Computed values

1. Sn3Si3N8 in Pm: MACE-MPA-0 (machine-learned potential) bulk modulus K 137 GPa